DFT (LDA) gives Rb2MnHgCl6 in Fm-3m (remark: not the ground state; doubtful: it includes the strain energy of another functional's geometry) a heat of formation of -1.52 eV per atom.

hybrid DFT (HSE06) predicts that a neutral Ba vacancy (site 3 of 3) in Ba3LaS4 in P2/c (32-atom cell, from the pure elements) (remark: doubtful: it includes the strain energy of another functional's geometry) has a formation energy of 2.36 eV.

DFT-PBEsol predicts that a (10-10) film of Mg3Ir2PdIn3 (about 13 Å thick (on the ordered crystal's own axes), with Al for the outermost In) has an average nearest-neighbor distance of 2.619 angstrom, a distance between the outermost atomic planes of 11.74 angstrom and a nearest-neighbour distance from a substitution site to the rest of the slab of 2.384 angstrom.

DFT-PBEsol predicts that the (001) surface of LiPF6 in Fm-3m (14.6 Å film) has a CBM depth below vacuum of 2.19 eV.

r2SCAN+rVV10 gives the (11-20) surface of NiCuSb2 in P-3m1 (8.1 Å film) a workfunction of 4.65 eV.

DFT (r2SCAN) gives the Mg_{Al} (q = 0) defect (site 1 of 2) in orthorhombic cordierite Al₄Mg₂O₁₈Si₅ (58 atoms per supercell) a calculated widest DOS gap near the Fermi level E_F of 5.623 eV and a calculated energy of the lowest unoccupied state relative to the highest occupied state of 0.000 eV.

HSE12s gives the ordered In₀.₆Al₀.₄Sb(100) surface in No. 119 (4.5 Å thick film) a CBM depth below vacuum of 3.68 eV.

optPBE-vdW gives the (010) surface of NiCo2Se4 in C2/m (5.3 Å film) (remark: doubtful: it includes the strain energy of another functional's geometry) an E_surf of 0.68 J/m^2.

RS-DDH predicts that LaN₂OTa in No. 69 has an optical transition energy (median) of 4.950 eV.

r2SCAN+SOC gives the AuZn(001) surface in No. 198 (7.5 Å thick film) an E_surf of 0.86 J/m^2.

PET-OMAD-S+D3(BJ) (machine-learned potential) predicts that AlGa₂S₃ in No. 8 has a cell volume per atom of 20.2 Å³ per atom.

hybrid DFT (HSE06) predicts that the V_{Pt} (q = 0) defect in Pt₆SbZn in No. 225 (32 atoms per supercell) has an electronic density of states near the Fermi level (within about 0.4 eV) of 0.399 states/eV per atom.

DFT (r2SCAN) gives Ta substituting for Rh in NbRh in P4/mmm (1 in 16) (remark: doubtful) a substitutional energy of 1.32 eV.

DFT (r2SCAN) predicts that Ag₂AlPd₃ in No. 12 has an electronic density of states near the Fermi level (within about 0.4 eV) of 0.251 states/eV per atom.

DFT-PBEsol gives the AlCu₈(110) surface in No. 139 (10.8 Å thick film) (remark: doubtful) an electronic density of states near the Fermi level (within about 0.2 eV) of 0.394 states/eV per atom.

DFT-PBEsol gives the Hᵢ (q = 0) defect in GaHfPdRu in No. 119 (32 atoms per supercell) an electronic density of states near the Fermi level (within about 0.4 eV) of 0.316 states/eV per atom.

DFT-PBEsol predicts that the orthorhombic barium vanadium sulfide(110) surface (17.2 Å thick film) has an electronic density of states near the Fermi level (within about 0.2 eV) of 0.609 states/eV per atom, a spin polarization near E_F of 75.86 % and a largest single-site spin moment (m_max) of 0.626 Bohr magnetons.

rev-vdW-DF2 predicts that Ir₃Mg₂Sb in No. 164 (remark: doubtful: the average over energy may be far from the value at the Fermi level itself, and can even change the other way) has an electronic density of states near the Fermi level (within about 0.2 eV) of 0.490 states/eV per atom.

vdW-DF2 gives MoSi₂ (molybdenum disilicide) in No. 62 an electronic density of states near the Fermi level (within about 0.4 eV) of 0.130 states/eV per atom.

DFT-PBEsol gives the Ag₄CoSc₅(110) surface in No. 123 (6.9 Å thick film) an electronic density of states near the Fermi level (within about 0.2 eV) of 1.021 states/eV per atom and a largest single-site spin moment (m_max) of 0.000 Bohr magnetons.

DFT-PBEsol predicts that ordered FeGa₀.₂₅Al₀.₇₅ in No. 47 has a lattice constant a of 2.854 angstrom, a lattice parameter b of 4.020 angstrom and a cell length c of 8.045 angstrom.

hybrid DFT (HSE06) gives the Cu₇Ni₂(10-10) surface in No. 162 (3.7 Å thick film) (remark: doubtful) a workfunction of 4.21 eV.

r2SCAN+rVV10 gives the (11-20) surface of BaCo2F6 in P-31m (5.3 Å film) a CBM depth below vacuum of 3.73 eV.

hybrid DFT (HSE06) predicts that As₂Ga₃In₃Sb₄ in No. 25 has a calculated widest DOS gap near the Fermi level E_F of 0.286 eV and a calculated energy of the lowest unoccupied state relative to the highest occupied state of 0.286 eV.

r2SCAN+SOC gives Pd₂SnY in No. 194 an electronic density of states near the Fermi level (within about 0.4 eV) of 0.462 states/eV per atom.

PET-OMAD-S (machine-learned potential) gives TiMoSe2Te2 in C2/m (remark: doubtful: it includes the strain energy of another functional's geometry) a heat of formation of -0.61 eV per atom.

DFT-PBEsol predicts that Sn substituting for Cr (next to 2 Cr and 6 V) in V3Cr3Mn2 in Pmmm (1 in 12) has a substitutional energy of 1.48 eV.

mBEEF predicts that ZrSi₂ (zirconium disilicide) in No. 11 has a calculated VBM–CBM gap of 0.00 eV. In experiments on ZrSi2 (Cmcm), the band gap is 0 eV (metallic, no gap).

SevenNet-0 (machine-learned potential) gives Nb5VW4 in P4/mmm a lowest ω_opt(Γ) (< 0 if imaginary) of 32.64 cm⁻¹.

optB88-vdW predicts that the Sn_{Mg} defect in La₄Mg₃ in No. 65 (sublattice concentration 1/12) (remark: doubtful: it includes the strain energy of another functional's geometry) has a substitutional energy of -1.65 eV.

r2SCAN+SOC gives PRuSr in No. 129 a cell volume per atom of 24.4 Å³ per atom.

DFT-PBEsol predicts that the FeGa₄Rh₅(110) surface in No. 123 (6.3 Å thick film) has a workfunction of 4.89 eV.